UPd5Al2 in Fmmm, neutral N interstitial, 32-atom cell
functional: r²SCAN
electronic density of states near the Fermi level (within about 0.4 eV): 0.550 states/eV per atom
spin polarization near the Fermi level: 43.97 %
cell spin magnetic moment: 9.514 μ_B
highest spin magnetic moment among all atomic sites: 2.220 μ_B

NiAl2O4 in I41/amd
functional: TM
electronic density of states near the Fermi level (within about 0.4 eV): 0.423 states/eV per atom
spin polarization near the Fermi level: -100 %
highest spin magnetic moment among all atomic sites: 1.624 μ_B

hexagonal Ti3Ir2Ge3 in P-62m, hexagonal, Al on the Ge site (Al_{Ge}), sublattice concentration 1/9
functional: r2SCAN+D3(BJ)
electronic density of states near the Fermi level (within about 0.4 eV): 0.571 states/eV per atom

rhombohedral W4Mo3 in R3m, rhombohedral, neutral W vacancy defect (Vac_{W}) (next to 1 Mo and 7 W), 28 atoms/cell
functional: r2SCAN+SOC
electronic density of states near the Fermi level (within about 0.4 eV): 0.495 states/eV per atom

triclinic LaAu9Zn3 in P-1, triclinic, neutral Au vacancy defect (Vac_{Au}) (12-fold site), 26 atoms/cell
functional: WC
electronic density of states near the Fermi level (within about 0.4 eV): 0.341 states/eV per atom

rhombohedral Ti4Rh3 in R-3, rhombohedral, neutral Ti-on-Rh antisite (Ti_{Rh}), 28 atoms/cell
functional: r²SCAN
electronic density of states near the Fermi level (within about 0.4 eV): 0.971 states/eV per atom

V2WMoSi8 in P2/m
functional: HLE17
electronic density of states near the Fermi level (within about 0.4 eV): 0.358 states/eV per atom

monoclinic HfPt2NiSi4 in Pm, monoclinic, neutral Pt vacancy defect (Vac_{Pt}) (10-fold site), 32 atoms/cell
functional: GGA-PBEsol
electronic density of states near the Fermi level (within about 0.4 eV): 0.376 states/eV per atom